Simulation summary

PET-MAD-S 1.6+D3(BJ) (machine-learned potential) run on Zn₄Se₃SF₄ (P1) finished: shear modulus (Hill average) = 11.40 GPa, Young's modulus (Hill average) = 28.42 GPa, highest zone-centre vibration of the computed cell = 519.1 cm⁻¹, energy of mixing from ZnSeF and ZnSF in the C2 structure = 1.154 meV/atom, Poisson's ratio (Hill average) = 0.247, longitudinal speed of sound in a polycrystal = 2.827 km/s
PBEsol run on Ag₄HfMg (Cmmm), pressurized to 6 GPa finished: volume = 16.7 Å³ per atom
HSE12s+SOC run on dihafnium sulfide (Hf₂S) (P6₃/mmc), biaxial ε∥ = -1.2%, (101̄0) plane finished: calculated band gap = 0.00 eV
PBEsol run on Al₂ZnNi₅ (Cmmm) finished: volume = 11.2 Å³ per atom
TM run on L12 MnNi3 (Pm-3m), +2% uniaxial strain along [001], other dimensions held finished: density of states within about 0.2 eV of the Fermi level = 0.737 states/eV per atom, mean Fermi velocity = 3.319 10⁵ m/s, spin polarisation near the Fermi level = 6.35 %, largest spin moment on one atom = 3.350 μB, energy relative to the unstrained cell = 3.800 meV/atom, uniaxial stress, positive in tension = 6.290 GPa [measured: unstrained MnNi3 (Pm-3m): ordered moment 3.2 μB (for Mn, ordered alloy)]
PBEsol run on In₂LiSbTe₂ (I4̄m2), biaxial ε∥ = +0.75%, (110) plane (remark: without LO-TO splitting) finished: highest zone-center phonon frequency = 327 cm⁻¹
rVV10 run on Hf2Zr2Se3S2Te3 (Pm) (remark: doubtful: the cell and its end members may not have kept one structure) finished: energy of mixing from Hf2Zr2S5Te3 and Hf2Zr2Se5Te3 in the Pm structure = 2.914 meV/atom
mTASK run on AlInAg₂O₄ (P3̄m1) finished: mean electron effective mass = 0.39 electron masses
HSE06 run on Bi₂Mn₂Ca (P3̄m1) (remark: not the ground state) finished: net magnetic moment = 2.00 μB per atom
PBEsol run on PdSc₃N (I4/mcm) finished: lowest optical phonon at the zone centre (negative if imaginary) = -32.56 cm⁻¹
r2SCAN+rVV10 run on AlAgAu₂ (Immm) (remark: doubtful: it includes the strain energy of another functional's geometry) finished: formation energy = -0.19 eV per atom
PBEsol run on SnSi₅C₆ (P3m1) finished: transverse speed of sound in a polycrystal = 6.174 km/s, elastic Debye temperature = 906.1 K
HSE06 run on AuCsSe₃ (C2/c), +1.2% [001]/[010] shear strain finished: calculated smallest direct gap = 1.818 eV
HSE06 run on L11 PtAg (R-3m) finished: lowest optical phonon at the zone centre (negative if imaginary) = 73.11 cm⁻¹
PET-OMat-S (machine-learned potential) run on Ag₂Hf (P4/nmm), pressurized to 5 GPa finished: volume = 18.4 Å³ per atom
r²SCAN run on ScY₃C₂Te₂ (P3m1) finished: density of states within about 0.2 eV of the Fermi level = 0.123 states/eV per atom